Calculated properties

As measured, C (graphene) has a work function of 4.56 eV (monolayer, one layer, transferred onto Al2O3/Al foil, KPFM). At the HSE06 level, a two-dimensional structure of carbon (R3̄m) (N = 3 layers) (remark: doubtful) shows a vacuum work function of 4.34 eV.